Calculations on BeMg₂O₃ (Imm2) with PET-OMat-S (machine-learned potential) yield a compression modulus of 133 GPa.
Calculations on BiInNi (F4̄3m) with r2SCAN yield a compression modulus of 82 GPa.
Calculations on KLi₂Sb (R3̄m) with MACE-MPA-0+D3(BJ) (machine-learned potential) yield a compression modulus of 21 GPa.
With rVV10, we obtain for BrHIY (P6₃mc) a compression modulus of 30 GPa.
With SOGGA11, we obtain for IrCoCuAl (F-43m) a compression modulus of 186 GPa.
Calculations on AgAuCu₁₀ (C2/m) with PBEsol yield a compression modulus of 164 GPa.
With r2SCAN, we obtain for Ba4Tl3InBi3As (Cm) a compression modulus of 29 GPa.
Calculations on Ti2V2CN3 (Pm) with PET-MAD-S 1.6 (machine-learned potential) yield a compression modulus of 266 GPa.
Calculations on ordered Si₀.₇₅Ge₀.₂₅S₂ (I4̄2m) with MACE-MPA-0+D3(BJ) (machine-learned potential) yield a compression modulus of 27 GPa.
With PBEsol, we obtain for As₂BePb₂Sb₂Zn (P1) a compression modulus of 51 GPa.
Calculations on AuZnGa (P-62m) with PET-OMat-S (machine-learned potential) yield a compression modulus of 67 GPa.
With PET-OMAD-S (machine-learned potential), we obtain for La2AgSi (Fm-3m) a compression modulus of 63 GPa.